Ca in dilute solid solution in zirconium aluminum carbide Zr4AlC3 [P63/mmc, No. 194] was studied in r²SCAN, where its enthalpy of solution of Ca equals 0.92 eV, its dissolution energy of calcium at saturation equals 0.96 eV and its ΔV per Ca atom equals 5.9 Å³.
Ca in dilute solid solution in yttrium zirconium nitride YZr5N4 [C2/m, No. 12] was studied in r²SCAN, where its enthalpy of solution of Ca equals 0.72 eV, its dissolution energy of calcium at saturation equals 0.72 eV and its ΔV per Ca atom equals -0.7 Å³.